Calculated properties

Br substituting for Te in rock-salt PbTe in Fm-3m (1 in 16) was studied in revTPSS (remark: doubtful: it includes the strain energy of another functional's geometry), where its ΔE<sub>sub</sub> equals -0.28 eV.